Compound & Symmetry & Theory & Volume [A^3/atom] \\
\hline
In2GeS & I-42d & PBEsol & 27.4 \\
LiAgSe & Cmme & rSCAN & 21.6 \\